Simulation summary

| formula | space group | functional | result |
|---|---|---|---|
| TlSrGeCl₅ | C2/c | r2SCAN+rVV10 | mean Bader effective charge Q<sub>B</sub> of Tl 0.76 e; mean Bader effective charge Q<sub>B</sub> of Sr 1.63 e; mean Bader effective charge Q<sub>B</sub> of Ge 1.16 e; mean Bader effective charge Q<sub>B</sub> of Cl -0.71 e |
| ErSeI | Pmmn | r2SCAN+rVV10 | electron effective mass parallel to the layers 0.62 m_e; electron DOS effective mass 0.98 m_e; CB effective density of states at 300 K 2.4e+19 cm^-3; energy of the next conduction band above the lowest one 0.00 eV; valence-band hole effective mass 0.78 m_e; hole eff. mass (in-plane) 0.71 m_e |